## CoRuGeSi (space group P4mm), -2% (110) biaxial strain
LDA results
calculated band gap: 0.00 eV

## ordered W0.5Mo0.5O3 (space group Pm)
LDA+U results
calculated band gap: 1.26 eV